DFT results

## α-quartz SiO2(0001) with 9.7 geminal silanols per nm² after substituting Cl for 6.3 OH per nm², one impact of a neutral 50 eV Ar atom, perpendicular incidence, aimed 0.1 Å off the highest Si atom, path 1.97 Å from Cl (2.7 Å above the top) and 1.32 Å from H (1.7 Å above the top), substrate at 0 K, depths from the host's highest atom, positive downward, negative above
r2SCAN molecular dynamics results
remark: the total energy wasn't well conserved; one trajectory, not a mean
kinetic energy of the substrate at t = 0.8 fs: 0.00 eV
kinetic energy of the substrate at t = 5 fs: 0.00 eV
kinetic energy of the substrate at t = 9.2 fs: 0.00 eV
kinetic energy of the substrate at t = 13.4 fs: 0.06 eV
kinetic energy of the substrate at t = 17.7 fs: 0.44 eV
kinetic energy of the substrate at t = 22.1 fs: 1.51 eV

## m-zirconia, Zr-site Rh (Rh_Zr), charge -2, spin 1/2, about C1 symmetry, nucleus: O with 3 Zr at 2.04 to 2.20 Å, 4.63 Å from the atom with the most spin
DD-PBE0 on HSE06 geometries results
remark: this charge is never the stable one; the sign means little, as η is near 1
electric quadrupole interaction constant eQV_zz/h of O-17: -0.89 MHz

## unpassivated Ge(100) reconstructed into asymmetric dimers with p(2×2) periodicity, band of the antisymmetric C-H stretch of CH3 bonded to N (the higher in wavenumber of 2 such; 11 modes per cell) at the reacting site after the step Hf(NMe2)4 → Hf(NMe2)3* + NMe2*, 1.3 nm² surface cell
rev-vdW-DF2 results
remark: the product may have lower forms
mean internuclear distance r of the bonds taking part in the stretch: 1.104 Å

## tetragonal SrTiO3 (I4/mcm), Na on Sr's site next to Na on Sr's site, charge -1, spin 1/2, about C1 symmetry, nucleus: Sr with 12 O at 2.59 to 2.93 Å, 2.79 Å from the atom with the most spin
DD-PBE0 on HSE06 geometries results
remark: this charge is never the stable one; some of the distortion may be the host's own
nuclear quadrupole coupling constant of ⁸⁷Sr: -7.62 MHz
site spin magnetisation (Voronoi-cell integration): -0.003 electrons

## wurtzite gallium nitride (P63mc), Cd–Cd complex (Cd_Ga–Cd_Ga), lowest-energy configuration for each charge state
r2SCAN results
remark: the spin is unsure; not checked against measurements
lowest of the three principal elastic dipole components, charge +1, Fermi level pinned to the VBM (positive = lattice dilation): 17.3 eV
middle of the three eigenvalues of the elastic dipole P, charge state q = +1, Fermi level pinned at the VBM, P > 0 for expansion: 21.2 eV
most positive principal value of the elastic dipole tensor for charge state +1, Fermi level pinned at the VBM (positive for an expansive defect): 21.7 eV

## amorphous ternary oxide containing indium and zinc in a mole ratio of 2 to 1, In atom (bonded to 6 O at 2.12 to 2.35 Å), defect-free quenched configuration #5
HSE06 on r2SCAN geometries results
remark: such values missed their lab check, which had only other elements; a learned potential made the glass
quadrupole coupling constant C_Q of ¹¹⁵In: 138 MHz

## activated complex for phosphorus diffusion into the (100) face of copper, 1.7 P per nm², connecting the most stable surface site and the most stable site between 2.15 and 4.3 Å deep
rev-vdW-DF2 results
remark: the saddle leads to a state with a displaced host atom
height of the phosphorus atom over the uppermost atoms of the pristine surface: -3.43 Å
nearest-neighbor P–Cu distance: 2.10 Å
AIM atomic charge q_P: -0.25 e

## a C vacancy near the interface of nitrided SiO2 on the polar faces of 4H-SiC, 3.8 Å into the 4H-SiC from interface 1, the Si face, (0001), of 4H-SiC against nitrided SiO2
HISS results
remark: one site in one model; the same calculation in HSE06 missed its lab check
+2/+1 trap level above the valence band edge of 4H-SiC: 1.80 eV
+1/0 trap level above the valence band edge of 4H-SiC: 1.95 eV
0/-2 trap level above the valence band edge of 4H-SiC: 2.98 eV

## diamond cubic silicon (Fd-3m), Ca in an interstitial position (Ca_i), charge 0, spin 1, about C3v symmetry, nucleus: Ca with 10 Si at 2.56 to 2.82 Å, part of the defect and with the most spin
DD-PBE0 on HSE06 geometries results
remark: probably depends on the cell's size
quadrupole coupling constant e²qQ/h of ⁴³Ca: -0.35 MHz
site spin magnetisation (Voronoi-cell integration): 0.117 electrons

## F interstitial in an amorphous In-Ga mixed oxide (In:Ga = 3:1 by moles of metal), site-averaged
HSE06 (relaxed in HSE06) results
remark: a learned potential made the glass; not checked against measurements; a lower hop is often missed; one hop doesn't show how mobile it is
lowest barrier to a single site-to-site hop of F, q = -1: 0.94 eV

## Cl diffusion along the coincidence interface of Rh(111) with N-terminated WC-type TaN(0001), 16:13 coincidence cell, rotation angle 13.9°, TaN strained by 1.5% and 1.5%
RPBE results
remark: the same calculation in r2SCAN missed its lab check; an idealized interface
diffusion barrier of the Cl_RhV_Rh pair along [-101]: 1.70 eV
diffusion barrier of the Cl_RhV_Rh pair along [1-21]: 1.70 eV

## H-decorated B_Si near the (001) Si–Si4O5N2 interface, 3.5 angstroms inside the silicon from interface 1
HISS results
remark: one site in one model; one charge is only metastable; the same calculation in HSE06 missed its lab check
(0/-1) charge transition level above the Si VBM: 1.72 eV